DFT results

## Li$_{2}$AgBr$_{2}$Cl (#36)
r2SCAN+rVV10 results
electron mass (along c): 0.43 m_e
electron mass (along a): 0.44 m_e
electron mass (along b): 0.45 m_e

## C$_{14}$H$_{26}$NiO$_{6}$ (#2)
r2SCAN+rVV10 results
electron mass (at 25° from a): 12 m_e
electron mass (at 19° from [1−10]): 27 m_e

## VO2F (Cc)
r2SCAN meta-GGA results
electron mass (normal to the bc plane): 1.2 m_e
electron mass (along b): 4.8 m_e

## BaTe2F10 (C2/c)
r2SCAN+rVV10 results
electron mass (along b): 1.1 m_e
electron mass (at 5° from c): 1.2 m_e
electron mass (at 5° from the normal to the bc plane): 2.4 m_e

## Sr2EuFeO5 (Fmmm)
r2SCAN+U results
electron mass (along a): 12 m_e
electron mass (along b): 16 m_e

## C$_{14}$H$_{14}$F$_{3}$NO$_{3}$ (#2)
r2SCAN+rVV10 results
electron mass (at 11° from a): 3.7 m_e
electron mass (at 6° from [011]): 11 m_e

## C14H6BiClN2O4 (P-1)
r2SCAN+rVV10 results
electron mass (at 18° from [01−1]): 4.5 m_e
electron mass (at 14° from [011]): 5.5 m_e
electron mass (at 8° from the normal to the bc plane): 13 m_e

## Cs$_{2}$TaNiSe$_{4}$ (#15)
r2SCAN+rVV10 results
electron mass (along b): 10 m_e
electron mass (along a): 16 m_e

## Cs$_{3}$Ge$_{2}$Br$_{5}$Cl$_{2}$ (#139)
r2SCAN+rVV10 results
electron mass (in the ab plane): 0.16 m_e
electron mass (along c): 17 m_e

## Ba2CuIrO6 (I4/mmm)
r2SCAN meta-GGA results
electron mass (in the ab plane): 0.92 m_e
electron mass (along c): 9.4 m_e

## KLiSeO$_{3}$·2H$_{2}$O (#1)
r2SCAN meta-GGA results
electron mass (at 18° from a): 0.86 m_e
electron mass (at 19° from [1−10]): 1.4 m_e
electron mass (at 6° from the normal to the ab plane): 4.0 m_e

## AgS$_{2}$IO$_{8}$ (#12)
r2SCAN+rVV10 results
electron mass (along b): 0.42 m_e
electron mass (normal to the ab plane): 1.8 m_e
electron mass (along a): 30 m_e

## Na$_{3}$BP$_{2}$ (#14)
r2SCAN meta-GGA results
electron mass (along b): 0.72 m_e
electron mass (at 9° from the normal to the bc plane): 1.4 m_e
electron mass (at 9° from c): 2.4 m_e

## Tl$_{2}$CrZr$_{2}$S$_{6}$ (#12)
r2SCAN meta-GGA results
electron mass (at 5° from a): 0.69 m_e
electron mass (along b): 1.3 m_e
electron mass (at 5° from the normal to the ab plane): 3.8 m_e

## La$_{2}$OSe$_{2}$ (#62)
r2SCAN+rVV10 results
electron mass (along b): 0.44 m_e
electron mass (along c): 0.61 m_e
electron mass (along a): 1.4 m_e

## RbSrNbSe4 (P21/m)
r2SCAN+rVV10 results
electron mass (along b): 0.65 m_e
electron mass (along [10−1]): 1.7 m_e
electron mass (at 15° from [101]): 3.6 m_e

## C$_{7}$H$_{7}$N$_{3}$O$_{3}$ (#31)
r2SCAN+rVV10 results
electron mass (along c): 4.6 m_e
electron mass (along a): 10 m_e
electron mass (along b): 10 m_e

## Sr2AgTcO6 (P21/c)
r2SCAN meta-GGA results
electron mass (at 17° from c): 0.88 m_e
electron mass (along b): 1.9 m_e
electron mass (at 17° from the normal to the bc plane): 4.5 m_e

## Tl$_{2}$CaBr$_{4}$ (#55)
r2SCAN+rVV10 results
electron mass (along c): 0.33 m_e
electron mass (along a): 0.82 m_e
electron mass (along b): 2.6 m_e

## SrSb$_{2}$S$_{4}$ (#63)
r2SCAN+rVV10 results
electron mass (along a): 0.17 m_e
electron mass (along b): 0.23 m_e
electron mass (along c): 0.61 m_e

## Sc(TeO$_{3}$)F (#52)
r2SCAN meta-GGA results
electron mass (along c): 0.81 m_e
electron mass (along a): 1.1 m_e
electron mass (along b): 14 m_e

## Cs$_{2}$SrPu$_{3}$O$_{12}$ (#166)
r2SCAN meta-GGA results
electron mass (in the ab plane): 5.5 m_e

## KCo$_{2}$ScCl$_{8}$ (#12)
r2SCAN+U+rVV10 results
electron mass (along b): 18 m_e
electron mass (at 13° from a): 21 m_e
electron mass (at 13° from the normal to the ab plane): 47 m_e

## SrZn(SeO$_{4}$)$_{2}$ (#148)
r2SCAN meta-GGA results
electron mass (in the ab plane): 0.45 m_e
electron mass (along c): 0.57 m_e

## MgFe$_{2}$Cl$_{8}$ (#12)
r2SCAN+U+rVV10 results
electron mass (along c): 8.8 m_e

## Zn$_{2}$(O$_{2}$)F$_{4}$ (#12)
r2SCAN+rVV10 results
electron mass (at 20° from the normal to the ab plane): 11 m_e
electron mass (at 20° from a): 28 m_e
electron mass (along b): 29 m_e

## Cs$_{2}$GaTiBr$_{6}$ (#71)
r2SCAN+U+rVV10 results
electron mass (along a): 1.9 m_e
electron mass (along b): 22 m_e
electron mass (along c): 32 m_e

## InS (#166)
r2SCAN+rVV10 results
electron mass (in the ab plane): 0.21 m_e
electron mass (along c): 0.15 m_e
experiment: InS (orthorhombic, Pnnm): electron mass = 0.4 m_e

## Sr3In2As4 (Pnnm)
r2SCAN+rVV10 results
electron mass (along c): 0.091 m_e
electron mass (along a): 0.11 m_e
electron mass (along b): 0.13 m_e

## SrZnPH (P4/nmm)
r2SCAN meta-GGA results
electron mass (in the ab plane): 0.19 m_e
electron mass (along c): 0.82 m_e

## C$_{12}$H$_{18}$O$_{4}$ (#9)
r2SCAN+rVV10 results
electron mass (along b): 14 m_e
electron mass (at 5° from the normal to the bc plane): 18 m_e
electron mass (at 5° from c): 30 m_e

## Rb$_{2}$LaCeSe$_{4}$ (#10)
r2SCAN+rVV10 results
electron mass (along b): 11 m_e
electron mass (at 2° from a): 20 m_e